Computed values

6H-Ba₄Ta₂O₉ (No. 176), mobile electrons | HSE06 + spin-orbit coupling | Seebeck coefficient S at room temperature and doping concentration 1e+18 cm⁻³ -591 μV/K | Seebeck coefficient S at room temperature and doping concentration 1e+19 cm⁻³ -395 μV/K | Seebeck coefficient S at room temperature and doping concentration 1e+21 cm⁻³ -57 μV/K
Cd₂GeAs₄ (100) grown on SrSiO₃ (101̄) | r2SCAN+rVV10 with HSE06 band edges | band offset VBM(film) − VBM(substrate) 3.95 eV | band offset CBM(film) − CBM(substrate) -1.78 eV
LuAl₃C₃ (No. 194) | HSE06 + spin-orbit coupling | undoped Seebeck coefficient at room temperature -116 μV/K
WTcTe₄ (No. 1) | r2SCAN+rVV10 | magnetic moment per atom 0.0 μB per atom
NaNiUS₄ (No. 11) | DFT-r2SCAN | Bader partial charge averaged over Na sites 0.89 e | Bader partial charge averaged over Ni sites 0.60 e | Bader partial charge averaged over U sites 2.12 e | Bader partial charge averaged over S sites -0.90 e
Pd₅Pt₄Ge₄ (No. 87) | DFT-r2SCAN | zz component of the Pt electric-field-gradient tensor in its principal axis system 6.87 ×10²¹ V/m² | quadrupole asymmetry parameter for platinum 0.83
Cu₂ZnSnSeS₃ (No. 1), N at the Se position | DFT-HSE06 | transition level ε(-/0) measured from the VBM 0.27 eV | transition level ε(-/0) measured down from the CBM 0.89 eV
InP/GaP₁₋ₓSbₓ (x = 0.6875) heterojunction, coherently strained to (001)-oriented InP | HSE06 + spin-orbit coupling | band offset CBM(second layer) − CBM(first layer) 0.425 eV | calculated bandgap of the second layer 0.926 eV
La8Ir5Pt (I-4) | DFT-r2SCAN | zz component of the Pt electric-field-gradient tensor in its principal axis system -24.4 ×10²¹ V/m² | quadrupole asymmetry parameter for platinum 0.00
Hf₃GeO₈ (No. 121), vanadium at the Hf position, site 4d at 0 0.5 0.25 | r2SCAN with HSE06 band edges | transition level ε(0/+) measured from the VBM 2.60 eV | transition level ε(0/+) measured down from the CBM 3.79 eV | transition level ε(-/0) measured from the VBM 3.19 eV | transition level ε(-/0) measured down from the CBM 3.19 eV | transition level ε(2-/-) measured from the VBM 5.03 eV | transition level ε(2-/-) measured down from the CBM 1.35 eV
La₃Mg₃Pt₂Au (No. 189) | DFT-r2SCAN | zz component of the Pt electric-field-gradient tensor in its principal axis system 28.1 ×10²¹ V/m² | quadrupole asymmetry parameter for platinum 0.00 | zz component of the Au electric-field-gradient tensor in its principal axis system 5.90 ×10²¹ V/m² | quadrupole asymmetry parameter for gold 0.00
Mg₄Au₂Ga₃ (No. 2), Mössbauer hyperfine parameters of 197Au | DFT-r2SCAN | Au Mössbauer ΔE_Q 1.75 mm/s | zz component of the Au electric-field-gradient tensor in its principal axis system 14.4 ×10²¹ V/m² | quadrupole asymmetry parameter for gold 0.97
bilayer with PbI₂ on top of PtSSe | HSE06 with a spin-orbit shift | calculated bandgap of the bottom layer 2.111 eV | calculated bandgap of the top layer 2.450 eV
YbAuBi (No. 186), Mössbauer hyperfine parameters of 197Au | r2SCAN+rVV10 | Au Mössbauer ΔE_Q 0.26 mm/s | zz component of the Au electric-field-gradient tensor in its principal axis system 2.48 ×10²¹ V/m² | quadrupole asymmetry parameter for gold 0.00
scheelite-type scandium vanadate (No. 88) | DFT-r2SCAN | polaron-renormalized hole effective mass 7.4 m0
La₄Zn₂In (No. 166) | DFT-r2SCAN | In quadrupolar coupling constant C_Q (absolute value) 75.2 MHz | highest NQR transition frequency for In 12.5 MHz
Ca4MgSi2N6 (Fddd), O on N's site, site 32h at 0.09 0.37 0.45, in the growth that favours it most | r2SCAN with HSE06 band edges (remark: further charges may be stable) | defect formation energy E^f for a mid-gap Fermi level 0.67 eV
C₄H₂KN₃O (No. 14), p-type carriers | HSE06 + spin-orbit coupling (remark: The holes are so heavy that they may hop rather than move in bands, which the calculation assumes) | Seebeck coefficient S at T = 600 K and doping concentration 1e+18 cm⁻³ 818 μV/K | Seebeck coefficient S at T = 600 K and doping concentration 1e+19 cm⁻³ 619 μV/K | Seebeck coefficient S at T = 600 K and doping concentration 1e+20 cm⁻³ 420 μV/K | Seebeck coefficient S at T = 600 K and doping concentration 1e+21 cm⁻³ 217 μV/K
BaSrNiIr (No. 160) | r2SCAN+rVV10 | magnetic moment per atom 0.0 μB per atom
Sr₂AuZn (No. 38), Mössbauer hyperfine parameters of 197Au | DFT-r2SCAN | Au Mössbauer ΔE_Q 1.96 mm/s | zz component of the Au electric-field-gradient tensor in its principal axis system 16.8 ×10²¹ V/m² | quadrupole asymmetry parameter for gold 0.80
Sc₂Mg₂Ag₂AuTl (No. 115) | DFT-r2SCAN | zz component of the Au electric-field-gradient tensor in its principal axis system -0.81 ×10²¹ V/m² | quadrupole asymmetry parameter for gold 0.00 | Au quadrupolar coupling constant C_Q (absolute value) 10.7 MHz | highest NQR transition frequency for Au 5.36 MHz
1T-Gd₂CCl₂ | r2SCAN+rVV10 | r.m.s. amplitude of thermal vibration of Gd transverse to the c-axis at T = 298 K 0.074 Å
CsGa7 (R-3m), holes | HSE06 + spin-orbit coupling | Seebeck coefficient S at room temperature and doping concentration 1e+18 cm⁻³ -35 μV/K | Seebeck coefficient S at room temperature and doping concentration 1e+19 cm⁻³ -35 μV/K | Seebeck coefficient S at room temperature and doping concentration 1e+21 cm⁻³ 1 μV/K
Sr3Ir2Sb3 (Cmcm), 193Ir Mössbauer spectrum | r2SCAN+rVV10 | Ir Mössbauer ΔE_Q 2.20 mm/s | zz component of the Ir electric-field-gradient tensor in its principal axis system 14.3 ×10²¹ V/m² | quadrupole asymmetry parameter for iridium 0.04
W₂RhIr₂B₅ (No. 44) | DFT-r2SCAN | zz component of the Ir electric-field-gradient tensor in its principal axis system 12.8 ×10²¹ V/m² | quadrupole asymmetry parameter for iridium 0.46
Zr4CoP (P4/mcc) | DFT-r2SCAN | T_CW 14 K
Cs₈I₄Br₃ (No. 12) | r2SCAN+rVV10 | magnetic moment per atom 0.0 μB per atom
K₂LiCoH₆ (No. 164), at 300 K | DFT-r2SCAN | heat-capacity-weighted anharmonic phonon linewidth as a percentage of frequency 2.3
Sc₂RuAu (No. 123) | DFT-r2SCAN | zz component of the Au electric-field-gradient tensor in its principal axis system 8.72 ×10²¹ V/m² | quadrupole asymmetry parameter for gold 0.00 | Au quadrupolar coupling constant C_Q (absolute value) 115 MHz | highest NQR transition frequency for Au 57.7 MHz
InSe (0001) (P6̄m2) grown on Bi₂O₂S (021) | r2SCAN+rVV10 with HSE06 band edges (remark: this method missed its lab check) | band offset CBM(film) − CBM(substrate) -0.42 eV
tin(II) oxide carbodiimide (No. 56) | HSE06 + spin-orbit coupling | thermopower S (undoped, a direction, 900 K) -158 μV/K | Seebeck coefficient along b at zero doping and T = 900 K -136 μV/K
stannous sulfate (No. 2) | r2SCAN+rVV10 | root-mean-square displacement of Sn along one axis at 298 K 0.122 Å | root-mean-square displacement of S along one axis at 298 K 0.104 Å | root-mean-square displacement of O along one axis at 298 K 0.141 Å